First-principles data

r²SCAN gives Sn located at the Σ7 (321)[$\bar{1}$11] symmetrical tilt grain boundary in body-centred cubic Mo (substitutional at a Mo site 0.8 Å from the GB plane, one solute per 0.93 nm²) (remark: this method missed its lab check) an energy change on moving the solute from a substitutional site in bulk Mo to the segregation site of -0.69 eV.